Computed values

crystal, symmetry, case, method, remark, result
Co3Cu3Sb2, Amm2, -, vdW-DF2, -, DOS near E_F (about ±0.2 eV) 0.885 states/eV per atom; spin polarization ratio near the Fermi energy -38.99 %; max. atomic spin moment m_s 1.039 μB
Sr2Ti2Sb2OF2, I4/mmm, "(001) biaxial strain, ε = +0.75%", r²SCAN, -, DOS near E_F (about ±0.2 eV) 0.396 states/eV per atom; E_strain 1.039 meV atom⁻¹; avg. in-plane stress (+ = tension) 1.196 GPa
Ti2W3Ni, C2, -, GGA-PBEsol, -, DOS near E_F (about ±0.2 eV) 0.962 states/eV per atom
Hf5Fe, C2/m, +0.5% axial strain in the [001] direction, OFR2, -, DOS near E_F (about ±0.2 eV) 1.048 states/eV per atom
Al3Te2Se2, C2/m, "(100) biaxial strain, ε = +0.75%", WC, -, DOS near E_F (about ±0.2 eV) 0.219 states/eV per atom; E_strain 0.966 meV atom⁻¹; avg. in-plane stress (+ = tension) 0.807 GPa
Nb3Co2Cu2, I4/mmm, at 3 GPa, GGA-PBEsol, doubtful: two programs disagree under PBEsol, DOS near E_F (about ±0.2 eV) 0.816 states/eV per atom; max. atomic spin moment m_s 0.605 μB
Nb4Ag, I4/m, on the lattice of Mo4Ag, r²SCAN, -, DOS near E_F (about ±0.2 eV) 0.860 states/eV per atom; shear modulus (VRH average) 69.53 GPa; E_VRH 191.1 GPa; elastic constant C11 348.2 GPa; elastic constant C12 189.5 GPa; elastic constant C13 215.8 GPa
Sr3NiN2O, P4/mmm, -, GGA-PBEsol, not the ground state, DOS near E_F (about ±0.2 eV) 0.245 states/eV per atom; spin polarization ratio near the Fermi energy -8.62 %; max. atomic spin moment m_s 0.902 μB
CoNi3, P-6m2, +1% biaxial strain in the (0001) plane, DFT-LDA, "doubtful: the average over energy may be far from the value at the Fermi level itself, and can even change the other way", DOS near E_F (about ±0.2 eV) 1.387 states/eV per atom
Y3NiZn2Al3, P-62m, -1% axial strain in the [0001] direction, r²SCAN, -, DOS near E_F (about ±0.2 eV) 0.581 states/eV per atom; E_strain 0.350 meV atom⁻¹; uniaxial tensile stress (negative in compression) -0.452 GPa
LiZr3O6, Cm, -, N12, -, DOS near E_F (about ±0.2 eV) 0.396 states/eV per atom
NpCo2Ge2, I4/mmm, -, r2SCAN+SOC, -, DOS near E_F (about ±0.2 eV) 0.908 states/eV per atom; max. atomic spin moment m_s 3.545 μB; maximum magnitude of the site-projected orbital moment 1.640 μB